[r²SCAN] cubic Fe4RhPt in F-43m: interband ε2 (3 eV) = 21, interband ε2 (5 eV) = 7.0
[r²SCAN] orthorhombic YIrSn in Pnma: interband ε2 (0.5 eV) = 51, interband ε2 (0.75 eV) = 47, interband ε2 (1 eV) = 33, interband ε2 (1.25 eV) = 23, interband ε2 (1.5 eV) = 15, interband ε2 (2 eV) = 11
[r²SCAN] monoclinic Y4CPS2 in P2/m: interband ε2 (3 eV) = 4.6, interband ε2 (5 eV) = 7.0
[r²SCAN] Ag3Zn2 in Immm: interband ε2 (3 eV) = 6.9, interband ε2 (5 eV) = 3.4
[r²SCAN] CaYAu4 in Amm2: interband ε2 (3 eV) = 7.8, interband ε2 (5 eV) = 6.6
[r²SCAN] orthorhombic Mg6PtSn2 in Immm: interband ε2 (3 eV) = 18, interband ε2 (5 eV) = 4.1
[r²SCAN] BaAu5Ga2 in Immm: interband ε2 (0.5 eV) = 51, interband ε2 (0.75 eV) = 47, interband ε2 (1 eV) = 34, interband ε2 (1.25 eV) = 30, interband ε2 (1.5 eV) = 24, interband ε2 (2 eV) = 20
[r²SCAN] monoclinic Ba2Zr6O13 in C2/m: interband ε2 (0.5 eV) = 2.7, interband ε2 (0.75 eV) = 2.4, interband ε2 (1 eV) = 1.5, interband ε2 (1.25 eV) = 1.2, interband ε2 (1.5 eV) = 0.99, interband ε2 (2 eV) = 0.55